Computed values

With r²SCAN, we obtain for Pt migration by the vacancy mechanism in IrSi in Pnma (on Si's site, paired with a vacancy of Si, axes b < a < c) a Bader charge of Pt (in the lowest state) of -0.39 e, a magnetic moment of Pt (in the lowest state) of 0 μB, a relaxation volume (in the lowest state) of 0.8 Å³, a shortest Pt-Si distance (in the lowest state) of 2.49 Å and a shortest Pt-Ir distance (in the lowest state) of 2.58 Å.